DFT results

monoclinic In2Si2O7 (indium pyrosilicate) (C2/m, #12)
functional: DD-r²SCANH with spin-orbit coupling
excess of the smallest direct bandgap over the fundamental bandgap at the DD-r2SCANH level: 0.12 eV

Co13Ni16 (I-43m)
functional: r²SCAN
incompressibility: 214 GPa

tetragonal ZrTaIr2SnSb (P-4m2, #115)
functional: PBEsol
computed E_g^dir: 1.02 eV

tetragonal BiAsO4 (bismuth orthoarsenate) (I4_1/amd, #141)
functional: r²SCAN+rVV10
magnetic moment: 0.00 μB/atom